Calculated properties

- Ba3Cr2MoO9 [P6_3/mmc, no. 194]: r2SCAN+U calculated least direct gap 1.67 eV